Simulation summary

When the band of the N-C stretch of CH3 bonded to N (mixed with the torsion of OH bonded to Si; C-C stretch of CH3 bonded to C; the lower in wavenumber of 2 such; one mode per cell) at the reacting site after the step O-H* + Hf(NEtMe)4 → O-Hf(NEtMe)3* + HNEtMe on hydroxylated α-cristobalite SiO<sub>2</sub>(101) (single silanols, 4.9 OH/nm²) (1.6 nm² supercell) is calculated with rev-vdW-DF2 (remark: the product may have lower forms), the bond length averaged over the stretching bonds is 1.471 Å. When a single Ru adatom on a pseudomorphic Ru overlayer one atomic layer thick on W(110) is calculated with RPBE (remark: not checked against measurements; a lower route may have been missed; it may sink or react before it hops; probably depends on the cell's size; the clean slab's structure differs between functionals; the added element's arrangement is assumed), the minimum activation energy for surface diffusion by hopping is 1.120 eV.